DFT results

r²SCAN+SOC gives holes in Ca2GaGeN (space group P21/m) (remark: The undoped crystal's own electrons and holes change the coefficient by 10 μV/K or more up to 10¹⁹ per cm³ at 300 K, up to 10¹⁹ at 600 K and up to 10²⁰ at 900 K, and the second set's often at heavier doping and lower temperature too. Those values hang on the gap, and on giving electrons and holes the same relaxation time. r2SCAN usually makes a gap too narrow. HSE06 gives these bands a gap of 0.42 eV) a Seebeck coefficient at 900 K and a carrier concentration of 1e+18 cm⁻³ of 90 uV/K, a Seebeck coefficient at 900 K and a carrier concentration of 1e+19 cm⁻³ of 100 uV/K and a Seebeck coefficient at 900 K and a carrier concentration of 1e+20 cm⁻³ of 141 uV/K.